We ran DFT (PBEsol) on Ir incorporated on the Co sublattice (Ir<sub>Co</sub>) in CrCoPt<sub>2</sub> (P4/mmm) (1 out of 8) (remark: doubtful: the cell isn't fully relaxed) and found that its density of states N(E) averaged over approximately E<sub>F</sub> ± 0.4 eV is 1.059 states/eV per atom, its DOS spin polarization near E<sub>F</sub> is 71.92 %, its net spin magnetic moment per cell is 9.118 μB and its largest single-site spin moment (m<sub>max</sub>) is 2.574 μB.

When Re incorporated on the Ti sublattice (Re<sub>Ti</sub>) in rock-salt titanium mononitride (1 out of 16) is calculated with TPSS, the density of states N(E) averaged over approximately E<sub>F</sub> ± 0.4 eV is 0.445 states/eV per atom.

When As incorporated on the Se sublattice (As<sub>Se</sub>) (next to 1 Mn and 2 P) in MnPSe<sub>4</sub> (C2/m) (1 out of 24) is calculated with r2SCAN+rVV10, the density of states N(E) averaged over approximately E<sub>F</sub> ± 0.4 eV is 0.300 states/eV per atom, the DOS spin polarization near E<sub>F</sub> is 4.83 %, the net spin magnetic moment per cell is 14.64 μB and the largest single-site spin moment (m<sub>max</sub>) is 3.215 μB.

We ran optB88-vdW on Ag incorporated on the Ir sublattice (Ag<sub>Ir</sub>) in Mg<sub>4</sub>IrZn (I4/m) (1 out of 10) and found that its density of states N(E) averaged over approximately E<sub>F</sub> ± 0.4 eV is 0.408 states/eV per atom.

We ran MGGAC on AgAl (P3m1) and found that its density of states N(E) averaged over approximately E<sub>F</sub> ± 0.4 eV is 0.270 states/eV per atom.

We ran r2SCAN meta-GGA on neutral Rh on the Cu site (Rh<sub>Cu</sub>) (site 1 of 2) in TaRhCu<sub>2</sub> (I-4m2) (supercell of 36 atoms) and found that its density of states N(E) averaged over approximately E<sub>F</sub> ± 0.4 eV is 0.502 states/eV per atom.

We ran BEEF-vdW on the neutral Zn vacancy (V<sub>Zn</sub>) in Sc<sub>4</sub>PdZnAl<sub>2</sub> (R-3m) (supercell of 32 atoms) and found that its density of states N(E) averaged over approximately E<sub>F</sub> ± 0.4 eV is 0.763 states/eV per atom.

We ran r2SCAN meta-GGA on As incorporated on the N sublattice (As<sub>N</sub>) (site 4 of 6) in NbW<sub>6</sub>CN<sub>6</sub> (P3m1) (4.17% As doping) (remark: doubtful: the cells may differ in a second way, such as a distortion that only some of them made, so their differences needn't come from the stated change) and found that its density of states N(E) averaged over approximately E<sub>F</sub> ± 0.4 eV is 0.371 states/eV per atom.

When Pb incorporated on the Al sublattice (Pb<sub>Al</sub>) (next to 4 Pt) in Pt<sub>2</sub>CuAl<sub>3</sub> (P-4m2) (1 out of 12) is calculated with HSE06 hybrid DFT, the density of states N(E) averaged over approximately E<sub>F</sub> ± 0.4 eV is 0.329 states/eV per atom.

When a two-dimensional crystal of MnAsSe<sub>4</sub> is calculated with HSE06 hybrid DFT, the density of states N(E) averaged over approximately E<sub>F</sub> ± 0.4 eV is 0.237 states/eV per atom, the DOS spin polarization near E<sub>F</sub> is 2.84 % and the largest single-site spin moment (m<sub>max</sub>) is 3.525 μB.

We ran BEEF-vdW on neutral Hf on the Sc site (Hf<sub>Sc</sub>) in ScHfZr<sub>2</sub>N<sub>4</sub> (P2/m) (supercell of 32 atoms) and found that its density of states N(E) averaged over approximately E<sub>F</sub> ± 0.4 eV is 0.294 states/eV per atom.

We ran HSE06 hybrid DFT on LaZn<sub>2</sub>GaGe (Cmme) and found that its density of states N(E) averaged over approximately E<sub>F</sub> ± 0.4 eV is 0.175 states/eV per atom.

When Hf incorporated on the Ta sublattice (Hf<sub>Ta</sub>) (site 3 of 3) in ZrTa<sub>5</sub>Al<sub>2</sub>C<sub>4</sub> (P-3m1) (1 out of 20) is calculated with r2SCAN+SOC, the density of states N(E) averaged over approximately E<sub>F</sub> ± 0.4 eV is 0.259 states/eV per atom.

When the neutral S vacancy (V<sub>S</sub>) (site 3 of 7) in ZrSn<sub>3</sub>S<sub>7</sub>Te (P3m1) (supercell of 36 atoms) is calculated with HSE06+D3(BJ), the density of states N(E) averaged over approximately E<sub>F</sub> ± 0.4 eV is 0.143 states/eV per atom.

We ran DFT-LDA on NbS2 (Cmcm) and found that its density of states N(E) averaged over approximately E<sub>F</sub> ± 0.4 eV is 0.724 states/eV per atom.

We ran DFT-LDA on Pt incorporated on the Zr sublattice (Pt<sub>Zr</sub>) in 1T-zirconium(IV) telluride (P-3m1) (1 out of 9) (remark: doubtful) and found that its density of states N(E) averaged over approximately E<sub>F</sub> ± 0.4 eV is 0.350 states/eV per atom.

We ran DFT-LDA on a neutral C interstitial defect (C<sub>i</sub>) in RhPd<sub>2</sub>In<sub>4</sub> (I4/mmm) (supercell of 28 atoms) and found that its density of states N(E) averaged over approximately E<sub>F</sub> ± 0.4 eV is 0.463 states/eV per atom.

When a neutral Au vacancy in Hf3IrAu2Al3 (P31m) (27-atom cell) is calculated with r2SCAN meta-GGA, the density of states N(E) averaged over approximately E<sub>F</sub> ± 0.4 eV is 0.494 states/eV per atom.

When Hf substituting for Sc in ScPdNiGa (F-43m) (1 in 8) is calculated with HSE06 hybrid DFT, the density of states N(E) averaged over approximately E<sub>F</sub> ± 0.4 eV is 0.422 states/eV per atom.

We ran DFT (PBEsol) on neutral Al on the Mg site (Al<sub>Mg</sub>) (next to 1 Al, 1 Cu and 10 Mg) in Mg<sub>14</sub>CuAl (P-6m2) (supercell of 48 atoms) and found that its density of states N(E) averaged over approximately E<sub>F</sub> ± 0.4 eV is 0.363 states/eV per atom.

When the neutral Pd vacancy (V<sub>Pd</sub>) (site 4 of 4) in TaPd<sub>9</sub>Zn<sub>2</sub> (P4/mmm) (supercell of 48 atoms) is calculated with HSE06 hybrid DFT, the density of states N(E) averaged over approximately E<sub>F</sub> ± 0.4 eV is 0.456 states/eV per atom.

When Sc<sub>3</sub>Pt<sub>4</sub>In (R-3m) is calculated with MS-B86bl, the density of states N(E) averaged over approximately E<sub>F</sub> ± 0.4 eV is 0.492 states/eV per atom.

We ran r2SCAN+SOC on RhPdZnAl (P4mm) and found that its density of states N(E) averaged over approximately E<sub>F</sub> ± 0.4 eV is 0.296 states/eV per atom.

When NbIrNi<sub>4</sub> (F-43m) is calculated with r2SCAN meta-GGA, the density of states N(E) averaged over approximately E<sub>F</sub> ± 0.4 eV is 1.034 states/eV per atom.

We ran BLYP on La incorporated on the Y sublattice (La<sub>Y</sub>) in YAu<sub>8</sub>Al<sub>2</sub> (C2/m) (1 out of 4) and found that its density of states N(E) averaged over approximately E<sub>F</sub> ± 0.4 eV is 0.299 states/eV per atom.

We ran r2SCAN meta-GGA on Au incorporated on the Ir sublattice (Au<sub>Ir</sub>) (next to 4 Ir, 6 Ta and 2 W) in Ta<sub>3</sub>WIr<sub>4</sub> (Pmmm) (1 out of 16) and found that its density of states N(E) averaged over approximately E<sub>F</sub> ± 0.4 eV is 0.578 states/eV per atom.

We ran revTPSS on LaPdRh3Hg (R3m) and found that its density of states N(E) averaged over approximately E<sub>F</sub> ± 0.4 eV is 1.121 states/eV per atom and its excess enthalpy over a mechanical mixture of F-43m LaPd<sub>4</sub>Hg and F-43m LaRh<sub>4</sub>Hg is 27.02 meV atom⁻¹.

We ran DFT (PBEsol) on Ba2Au4Ga3Sn (C222) and found that its density of states N(E) averaged over approximately E<sub>F</sub> ± 0.4 eV is 0.485 states/eV per atom.

We ran r2SCAN+SOC on Pt3Al (I4/mcm) and found that its density of states N(E) averaged over approximately E<sub>F</sub> ± 0.4 eV is 0.497 states/eV per atom.

We ran PBEsol+SOC on beta-LiPb (Pm-3m) and found that its density of states N(E) averaged over approximately E<sub>F</sub> ± 0.4 eV is 0.352 states/eV per atom.

When W incorporated on the Mo sublattice (W<sub>Mo</sub>) in A15 Mo<sub>3</sub>Ge (8.33% W doping) is calculated with DFT (PBEsol), the density of states N(E) averaged over approximately E<sub>F</sub> ± 0.4 eV is 0.488 states/eV per atom.

We ran DFT (PBEsol) on Ga incorporated on the Fe sublattice (Ga<sub>Fe</sub>) in Fe<sub>3</sub>Sn (P6<sub>3</sub>/mmc) (1 out of 18) and found that its density of states N(E) averaged over approximately E<sub>F</sub> ± 0.4 eV is 0.829 states/eV per atom, its DOS spin polarization near E<sub>F</sub> is -26.51 %, its net spin magnetic moment per cell is 37.19 μB and its largest single-site spin moment (m<sub>max</sub>) is 2.318 μB.